1. KGaBr<sub>4</sub> in I4<sub>1</sub>/a, No. 88: r²SCAN+rVV10 theoretical density 3.64 g/cc, decomposition energy (negative if stable) 21 meV/atom, E<sub>coh</sub> per atom 2.98 eV/atom
2. Ruddlesden–Popper Na<sub>2</sub>La<sub>2</sub>Ti<sub>3</sub>O<sub>10</sub>: r2SCAN meta-GGA ε(0) 124.2
3. YHO in P-43m, No. 215: the Bethe-Salpeter equation (on r²SCAN's bands) E<sub>b</sub>^BSE (lowest singlet exciton) 0.516 eV, energy of the first bright exciton relative to the lowest singlet exciton 0.000 meV, first bright exciton's total oscillator strength 2.87 per nm³, oscillator strength of the first bright exciton along its strongest polarization direction 2.9 per nm³
4. B1 YBi: r2SCAN meta-GGA V/N 31.6 Å^3/atom
5. RbHS in P21/m: HSE06 hybrid DFT magnetic moment 0.00 μB per atom
6. LiTl<sub>2</sub>GaF<sub>6</sub> in R-3m, No. 166: HSE06 hybrid DFT computed lowest direct bandgap 6.03 eV
7. Ni<sub>2</sub>Si<sub>3</sub>P<sub>5</sub> in Imm2, No. 44: r2SCAN meta-GGA r2SCAN full-QHA average linear CTE at room temperature 4.8 ×10⁻⁶ K⁻¹, percentage of the positive CTE contribution offset by negative-Grüneisen modes at room temperature (r2SCAN) 23 %
8. Na<sub>8</sub>HfMo<sub>6</sub>O<sub>24</sub> in P2<sub>1</sub>/c, No. 14: r²SCAN, of the electrons alone, at long wavelengths refractive index n 1.711, birefringence 0.042
9. Rb<sub>3</sub>GeS<sub>3</sub> in C2/m, No. 12: the Bethe-Salpeter equation (on r²SCAN's bands) E<sub>b</sub>^BSE (lowest singlet exciton) 0.787 eV, energy of the first bright exciton relative to the lowest singlet exciton 0.000 meV, offset above S<sub>1</sub> of the lowest singlet exciton that is not optically dark 0.000 meV, first bright exciton's total oscillator strength 1.32 per nm³, oscillator strength of the first bright exciton along its strongest polarization direction 4.0 per nm³, singlet–triplet energy gap ΔE<sub>ST</sub> 532.7 meV
10. TlTe<sub>2</sub> in I4/mmm, No. 139: r²SCAN+rVV10 E<sub>form</sub> -0.12 eV/atom
11. HfNbS<sub>6</sub> in Pm, No. 6: r²SCAN+D4 E<sub>form</sub> -1.16 eV/atom
12. Zr2AsS in R-3m: r²SCAN+rVV10 theoretical density 6.36 g/cc, decomposition energy (negative if stable) 161 meV/atom, E<sub>coh</sub> per atom 5.99 eV/atom, electronic density of states at the Fermi level N(E<sub>F</sub>) 0.40 per eV per atom